Simulation summary

At the PBEsol level, Ti at the (10-12)[1-210] symmetric tilt grain boundary in hcp Ru (1.46 solute atoms per nm²) (remark: the same calculation in r2SCAN missed its lab check) shows an energy change on moving the solute from its most stable bulk Ru site to the most stable segregation site (negative if bound) of -0.41 eV.